Calculated properties

* Mo2RhAl (space group P4/mmm): PET-OMat-S (machine-learned potential) V/N 15 Å^3/atom
* Sr3Zn3SiGe2 (space group R32): r2SCAN meta-GGA mass density 4.778 g/cc, avg. NN distance rNN 2.755 angstrom, a 7.392 angstrom, c-axis lattice parameter 13.94 angstrom, average distance between Si and its 3 nearest neighbours 2.429 angstrom, average distance between Ge and its 3 nearest neighbours 2.481 angstrom
* ordered In0.5Ga0.125Al0.375N (space group Cm), neutral missing nitrogen atom (site 3 of 8), 32-atom cell, from the pure elements: rVV10 (remark: doubtful: it includes the strain energy of another functional's geometry) defect formation enthalpy ΔHf 3.8 eV
* Ag4CdGe2S7 (space group Cc), palladium replacing silver (site 4 of 4), 1 in 8: OFR2 cell spin magnetic moment 1 Bohr magnetons, largest on-site spin moment 0.473 Bohr magnetons
* FrKCl2 (space group R-3m), (11-20) surface, 11.7 Å film: HSE06 hybrid DFT theoretical direct gap Eg,dir 5.129 eV
* Hf2RuAl3 (space group P63/mmc): DFT (PBEsol) V/N 17 Å^3/atom
* hcp Sn (space group P63/mmc): HSE03+SOC density of states within about 0.2 eV of the Fermi energy 0.469 states/eV per atom, mean magnitude of the group velocity on the Fermi surface 13.38 10⁵ m/s
* Ti8Co2PdSb4 (space group C2), hafnium replacing titanium, 1 in 16: DFT (PBEsol) substitutional energy 0.1 eV
* Zr2PtGa2 (space group P4/mbm): r2SCAN meta-GGA ΔHf -0.9 eV per atom
* YZnPS (space group R-3m), sheet, 1 layer: DFT-LDA electron effective mass m* 0.11 m_e
* Rh6CrReAs8 (space group Cm): DFT (PBEsol) average distance between Re and its 10 nearest neighbours 2.682 angstrom, average distance between Cr and its 10 nearest neighbours 2.659 angstrom
* Ti8CN3 (space group P-4m2), sulfur replacing nitrogen (site 1 of 2), 1 in 6: DFT (PBEsol) substitutional energy 2.4 eV
* MgFe2 (space group Fd-3m), neutral missing iron atom, 24-atom cell: DFT (PBEsol) density of states within about 0.4 eV of the Fermi energy 1.007 states/eV per atom, spin polarisation near the Fermi level -22.83 %, largest on-site spin moment 1.850 Bohr magnetons
* Pd2MgAl (space group P4/mmm): MS1 density of states within about 0.4 eV of the Fermi energy 0.360 states/eV per atom
* LaCoGe3 (space group I4mm), gallium replacing germanium (5-fold site), 1 in 15: SG4 (remark: doubtful: it includes the strain energy of another functional's geometry) substitutional energy 0.2 eV
* TiAg2Al (space group P4/mmm): r2SCAN meta-GGA density of states within about 0.2 eV of the Fermi energy 0.479 states/eV per atom, mean magnitude of the group velocity on the Fermi surface 6.164 10⁵ m/s, spin polarisation near the Fermi level 10.11 %, largest on-site spin moment 1.061 Bohr magnetons
* AgBi2S3F (space group P21/m): DFT (PBEsol) lowest Γ-point phonon frequency excluding acoustic modes (imaginary reported as negative) 20.04 1/cm
* In4GaB2As7 (space group Imm2), Hg substituting for In (site 2 of 2), 1 in 8: HSE06 hybrid DFT theoretical electronic gap between occupied and empty levels 0.000 eV
* RaAg2SnSe4 (space group I222), (0 0 1) slab, 8.5 Å film: HISS theoretical energy gap 2.4 eV
* Y2SnN (space group P63/mmc), (10-10) slab, 15.1 Å film: HSE06 hybrid DFT (remark: doubtful: it includes the strain energy of another functional's geometry) surface formation energy 1.5 J/m2
* WIr2Ga (space group P4/mmm), (1 1 0) slab, 8.0 Å film: DFT (PBEsol) density of states within about 0.2 eV of the Fermi energy 0.705 states/eV per atom
* MgAgP (space group F-43m), (110) surface, 6.4 Å film: HSE12s theoretical energy gap 0.6 eV
* SrMgPdSi2 (space group I-4m2), neutral Pd-on-Mg antisite, 25-atom cell, from the pure elements: r2SCAN+rVV10 defect formation enthalpy ΔHf -0.7 eV
* PdGeTe (space group P213), neutral palladium on the tellurium site, 24-atom cell, from the pure elements: HSE06 hybrid DFT (remark: doubtful: it includes the strain energy of another functional's geometry) defect formation enthalpy ΔHf 1.3 eV